DFT results

With r2SCAN meta-GGA, we obtain for a neutral C interstitial in Ca3HfPd4 (P4/mmm) (32-atom cell) a density of states within about 0.4 eV of the Fermi energy of 0.452 states/eV per atom.

With DFT-LDA, we obtain for Ta2NbB6 (P-31m, No. 162) a density of states within about 0.4 eV of the Fermi energy of 0.320 states/eV per atom.

Calculations on the (010) surface of Ga3NPSb (Cm) (7.5 Å film) with GAM yield a VBM depth below vacuum of 5.00 eV.

Calculations on HfZr2S6 (P-31m, No. 162) with DFT-LDA yield a ΔH_f of -1.88 eV per atom.

Calculations on HfGeN2O (Cc, No. 9) with SG4 yield a harmonic mean of the directional hole effective masses of 2.979 mₑ.

Calculations on the (010) surface of CuAlSTe (Cc, No. 9) (15.9 Å film) with SevenNet-l3i5 (machine-learned potential) yield a specific surface energy of 0.29 J/m^2.

With r2SCAN meta-GGA, we obtain for MgYAu2Zn2 (P-3m1, No. 164) an average volume per atom of 18.9 Å3/atom.

With r²SCAN+rVV10, we obtain for a Cl substitutional on Br in a sheet of CaOBr (1 in 8) a substitution energy of -0.46 eV.

With vdW-DF2, we obtain for the (010) surface of TiCoNi2Al2 (Cmmm, No. 65) (12.4 Å film) a work function Φ of 4.65 eV.

With DFT-LDA, we obtain for K2InTiCl6 (R-3) a net magnetic moment μ of 0.10 μB per atom.

Calculations on a Hf substitutional on Y (14-fold site) in Y6PtIn2 (P-62m, No. 189) (1 in 18) with r²SCAN+SOC yield a density of states within about 0.4 eV of the Fermi energy of 1.177 states/eV per atom.

With r2SCAN meta-GGA, we obtain for SrCaMoAgO6 (Cm, No. 8) (remark: doubtful: the cell and its end members may not have kept one structure) a Ca2MoAgO6–Sr2MoAgO6 mixing energy (C2/m endmembers as reference) of 5.223 meV/atom.

Calculations on Pt substituting for Ir in TiIrCuAl (F-43m) (1 in 8) with r2SCAN meta-GGA yield a density of states within about 0.4 eV of the Fermi energy of 0.598 states/eV per atom.

With r2SCAN meta-GGA, we obtain for the (100) surface of ZrMoGe (Pnma, No. 62) (14.0 Å film) a work function Φ of 3.01 eV.

With HSE06+D3(BJ), we obtain for a sheet of Nb2MoTe6 (C2/m) (1 layer) a density of states within about 0.2 eV of the Fermi energy of 0.182 states/eV per atom.

With optB88-vdW+SOC, we obtain for a Hf substitutional on Ti in cubic Laves phase TiCr2 (1 in 8) a density of states within about 0.4 eV of the Fermi energy of 0.742 states/eV per atom.